When O2 S1 [#26] is calculated with rVV10, the wavenumber of the lowest-lying optical phonon at the Brillouin zone centre (negative if imaginary) is -147.0 1/cm.
We ran r²SCAN+D3(BJ) on As4 Se3 [#62] and found that its wavenumber of the lowest-lying optical phonon at the Brillouin zone centre (negative if imaginary) is 20.77 1/cm.
We ran r2SCAN meta-GGA on Ag2 Gd3 Ni1 [#123] and found that its wavenumber of the lowest-lying optical phonon at the Brillouin zone centre (negative if imaginary) is 39.53 1/cm.
We ran SevenNet-l3i5 (machine-learned potential) on Al1 Ba2 O6 Ru1 [#225] (remark: not the ground state) and found that its wavenumber of the lowest-lying optical phonon at the Brillouin zone centre (negative if imaginary) is 131.1 1/cm.
When AgInSe2 [R-3m] (+1.5% biaxial strain in the (11-20) plane) is calculated with DFT-LDA, the wavenumber of the lowest-lying optical phonon at the Brillouin zone centre (negative if imaginary) is 54.83 1/cm.
We ran HSE06 hybrid DFT on infinite-layer SrCuO2 [#123] (shear strain of +2.25% between the [110] and [001] directions) and found that its wavenumber of the lowest-lying optical phonon at the Brillouin zone centre (negative if imaginary) is 147.6 1/cm.
We ran SevenNet-0 (machine-learned potential) on Al1 Ta4 W5 [#123] (ε_biax = -1% in the (001) plane) and found that its wavenumber of the lowest-lying optical phonon at the Brillouin zone centre (negative if imaginary) is 41.16 1/cm.
When stannite Cu2HgGeTe4 [#121] is calculated with DFT (PBEsol), the wavenumber of the lowest-lying optical phonon at the Brillouin zone centre (negative if imaginary) is 35.93 1/cm.
When Ba1 I1 Lu1 O6 [#149] (ε_biax = +3% in the (0001) plane) is calculated with r2SCAN meta-GGA, the wavenumber of the lowest-lying optical phonon at the Brillouin zone centre (negative if imaginary) is 80.10 1/cm.
We ran r2SCAN meta-GGA on ordered CdGe0.5Si0.5As2 [#82] (pressurized to 1.5 GPa) and found that its wavenumber of the lowest-lying optical phonon at the Brillouin zone centre (negative if imaginary) is 46.37 1/cm.
We ran DFT (PBEsol) on Li1 Ta2 [#11] (keeping the Ta2Cu lattice) and found that its wavenumber of the lowest-lying optical phonon at the Brillouin zone centre (negative if imaginary) is 58.67 1/cm.
We ran r2SCAN meta-GGA on As2 Ba3 N8 O6 P4 [#2] (under uniaxial strain of +2.4% in the [001] direction, other dimensions fixed) and found that its wavenumber of the lowest-lying optical phonon at the Brillouin zone centre (negative if imaginary) is 55.06 1/cm, its one-third of the trace of the high-frequency dielectric tensor is 3.689 and its zero-frequency electronic refractive index (directional average) is 1.921.
We ran r2SCAN meta-GGA on Ag4 Cl5 Na1 [#139] (under uniaxial strain of +1.5% in the [001] direction, other dimensions fixed) and found that its wavenumber of the lowest-lying optical phonon at the Brillouin zone centre (negative if imaginary) is 24.12 1/cm.
When Cd1 Rh2 Zr3 [#69] (keeping the Rh2CdIn3 lattice) is calculated with DFT (PBEsol), the wavenumber of the lowest-lying optical phonon at the Brillouin zone centre (negative if imaginary) is -85.50 1/cm.
When Ni1 V5 [#65] (pressurized to 1.5 GPa) is calculated with DFT (PBEsol), the wavenumber of the lowest-lying optical phonon at the Brillouin zone centre (negative if imaginary) is 146.6 1/cm.
We ran HSE06 hybrid DFT on CaAg2GeS4 [I222] (+1.5% uniaxial strain along [100]) and found that its wavenumber of the lowest-lying optical phonon at the Brillouin zone centre (negative if imaginary) is 47.38 1/cm.